r2SCAN run on Ti self-diffusion in bulk hcp Ti (remark: this method missed its lab check; not relaxed in its magnetic state) finished: E_f(V_Ti) = 2.34 eV